Calculated properties

LDA gives Ag3Sn (space group P-6m2) (at 5 GPa) a relative change in volume ΔV/V_0 of -4.182 %.

MACE-MPA-0 (machine-learned potential) predicts that Ta3SnS6 (space group P63/mcm) (-2.4% biaxial strain in the (11-20) plane) has an E_strained − E_unstrained of 10.02 meV per atom and an average in-plane stress (tensile positive) of -3.200 GPa.